compound & functional & remark & energy change on exchange with a surface atom [eV] \\
\hline
single W adatom on the Cu(100) surface whose outermost layer is one-quarter Ta & r2SCAN+rVV10 & a lower site may have been missed; the adatom is metastable, as it's lower once it enters or rearranges the surface; the adatom is partly embedded, or the surface buckles under it; the added element's arrangement is assumed & -1.452 \\